First-principles data

## Mg2Cr3VS8 (R-3m)
DFT-r2SCAN results
formation energy: -1.3 eV/atom

## SrGe2O5 (P-1)
DFT-r2SCAN results
formation energy: -2.3 eV/atom

## CuGeSbO5 (C2/c)
DFT-r2SCAN results
formation energy: -1.4 eV/atom

## Sc12MgFe6 (Im-3)
DFT-r2SCAN results
formation energy: 0.0 eV/atom

## Mg8PdAu2 (C2/m, #12)
DFT-r2SCAN results
formation energy: -0.4 eV/atom

## TaV (Cmcm, #63)
DFT-r2SCAN results
formation energy: -0.1 eV/atom

## HgUCl4 (C2/c, #15)
r²SCAN+rVV10 results
formation energy: -1.7 eV/atom

## Fe4OF6 (P42/nmc)
r²SCAN+U results
formation energy: -2.3 eV/atom

## V4NiPt5 (P4/mmm, #123)
DFT-r2SCAN results
formation energy: -0.5 eV/atom

## TlMn(PO4)2 (R-3, #148)
r²SCAN+U results
formation energy: -2.0 eV/atom

## Zr5FePt2 (Pbam, #55)
DFT-r2SCAN results
formation energy: -0.6 eV/atom

## Rb2H(BH4) (Imm2, #44)
DFT-r2SCAN results
formation energy: -0.4 eV/atom

## NiSb2O6 (P321)
r²SCAN+U results
formation energy: -1.6 eV/atom

## Na2UNp2S6 (C2/m, #12)
r²SCAN+rVV10 results
formation energy: -1.8 eV/atom

## AuZn5 (P-62m, #189)
DFT-r2SCAN results
formation energy: -0.1 eV/atom

## Hf2TiN3 (Immm, #71)
DFT-r2SCAN results
formation energy: -1.9 eV/atom